Simulation summary

CH$_3$CHI/Rh(111) adsorption system / rev-vdW-DF2 (remark: some starts fell apart, so it may be short-lived) / minimum bond length from adsorbed-species hydrogen to surface rhodium: 1.81 angstrom / minimum bond length from adsorbed-species iodine to surface rhodium: 2.69 angstrom / maximum C–H bond distance in the adsorbate: 1.26 angstrom / d_C–C of the adsorbed species: 1.41 angstrom / intra-adsorbate C–I bond length: 2.13 angstrom
the reaction SiH3CH3* → SiH2CH3* + H* on Ru/Si-terminated CsCl-type RuSi(110) / rev-vdW-DF2 (remark: it probably has a faster way to split) / Si-H bond length in the transition state (breaking bond): 3.26 angstrom / transition-state imaginary-mode wavenumber with immobile slab atoms, sign dropped: 485 cm^-1 / Bader charge on the adsorbate in the transition state (net): 0.03 e / change in forward activation energy on including zero-point energy: -0.07 eV
beta-Si$_3$N$_4$, P on the N site (PN), Wyckoff position 6h, coordinated by 3 Si at 1.74 Å on average / HSE06 (remark: this charge state isn't settled) / nearest-neighbour distance d$_{NN}$ of P (neighbour: Si), charge -4: 2.15 angstrom / off-centre displacement of the P atom at charge -4: 1.98 angstrom
bare α-Al2O3(0001), reaction MoF6 → MoF5* + F* (dissociative adsorption), 1.37 nm² cell / rev-vdW-DF2//r2SCAN+rVV10 (remark: not checked against measurements; other bonds change too) / energy of reaction, from isolated reactants to product: -4.00 eV
amorphous indium gallium zinc oxide with an atomic ratio of In:Ga:Zn = 3:2:1, O atom (bonded to 3 In and 1 Zn; 3.61 Å from the defect) at interstitial H (charge -1; as a hydroxyl; nearest metals In at 2.6 Å, In at 2.7 Å, In at 2.9 Å, In at 2.9 Å and Ga at 3.2 Å) / r2SCAN (remark: such values missed their lab check; a learned potential made the glass; it may ionize in a larger cell; metals trap two of the electrons, and in HSE06 such forms are almost never as stable as charge +1) / ¹⁷O C_Q: 3.64 MHz / EFG asymmetry parameter η: 0.17
reaction RuCp(CO)* → Ru(Cp)* + CO* on Ru(10-15) / rev-vdW-DF2 (remark: this method missed its lab check) / transition-state energy relative to the adsorbed reactant: 0.28 eV
two-atom system of uncharged Sn and Hf in free space, lowest state found, E(AB) − E(A) − E(B) / scalar-relativistic PBE0 (remark: not checked against measurements; lacks spin-orbit coupling, which matters here) / interatomic potential at 1.1 Å: 176.9 eV / interatomic potential at 1.2 Å: 116.9 eV / interatomic potential at 1.3 Å: 77.68 eV / interatomic potential at 1.4 Å: 51.51 eV / interatomic potential at 1.5 Å: 34.12 eV / interatomic potential at 1.6 Å: 22.28 eV
a-Si:H with 10 at.% H (H$_{12}$Si$_{108}$ model), reaction Si-Si + H2 → Si-H + H-Si of one molecule with one Si-Si bond, at one 2.43 Å bond picked for a low product, with the attacked Si bonded to 4 Si, and the leaving Si to 4 Si at angles of 62°, 91° and 119° to the bond / PBE0-D3(BJ) on r2SCAN+rVV10 geometries (remark: not checked against measurements; a learned potential made the glass; some cells of the glass have a lower form) / ΔE(free molecule + empty glass → pre-reaction complex): 0.09 eV